DFT results

- amorphous InGaZnO4 of low density (5.24 g/cm³), O atom (neighbours Ga at 1.86 Å (which has 4 O), In at 2.03 Å (4 O), Zn at 2.14 Å (4 O); 2.02 Å from the defect) at an O vacancy holding one H (charge +1; as H on metal; the missing O was bonded to 1 In, 2 Ga and 1 Zn; nearest metals Ga at 2.0 Å, Ga at 2.0 Å, Zn at 2.1 Å, In at 2.4 Å and Zn at 3.7 Å): HSE06 ΔSCF on r2SCAN geometries (remark: not checked against measurements; a learned potential made the glass; the structure isn't a minimum in HSE06; without the cell's charged background, about 0.2 eV higher per unit of positive charge) O 1s chemical shift in binding energy, referenced to the average of all O sites in the defect-free film -0.11 eV